At the r²SCAN level, the magnesium indium arsenide Mg$_{3}$InAs$_{3}$ (C222$_{1}$) shows a mean atomic volume of 25.2 Å³ per atom.
According to DD-r2SCANH with spin-orbit coupling, the beryllium hafnium fluoride Be$_{2}$HfF$_{8}$ (I$\bar{4}$) has an energy by which the lowest direct gap exceeds the band gap with the DD-r2SCANH functional of 0.10 eV.
According to r²SCAN, Li2WO4 (I-4) has a calculated lowest direct bandgap of 3.15 eV.
At the r²SCAN level, wurtzite cadmium monoxide shows a net spin moment of 0.00 μ_B/atom.